Simulation summary

formula & space group & system & theory & remark & result \\
\hline
LuNiSiN & P4/nmm, tetragonal & - & TPSS & doubtful: it includes the strain energy of another functional's geometry & formation energy -1.2 eV/atom \\
Cu2GeTe3 & Imm2, orthorhombic & biaxial ε_∥ = +2%, (010) plane & r²SCAN & - & longest distance from Cu to its first shell of neighbours 2.588 Å; strain normal to the (010) plane -1.286 % \\
Sr2MnO2Cl2 & I4/mmm & +1.6% uniaxial strain along [001] & PET-OMat-S (machine-learned potential) & without LO-TO splitting & highest zone-center phonon frequency 504 cm-1 \\
Y2CuAgC & P4/mmm, tetragonal & - & MACE-MPA-0 (machine-learned potential) & - & volume 19 Å³/atom \\